First-principles data

## clean Cu(100) single-crystal surface, ordered monolayer of the phosphonic acid C4H11O3P (R-PO(OH)2 → RPO3H* + ½ H2, R = butyl), 1-molecule cell, 3.94 molecules/nm²
optB88-vdW on rev-vdW-DF2 geometries results
remark: not checked against measurements; noisy by about 0.05 eV
work function of the bare surface: 4.82 eV

## clean Mo(110) single-crystal surface, ordered monolayer of the phosphonic acid C10H6F17O3P (R-PO(OH)2 → RPO3H* + ½ H2, R = 1H,1H,2H,2H-perfluorodecyl), 1-molecule cell, 3.58 molecules/nm²
optB88-vdW on rev-vdW-DF2 geometries results
remark: not checked against measurements; noisy by about 0.05 eV
work function of the bare surface: 4.85 eV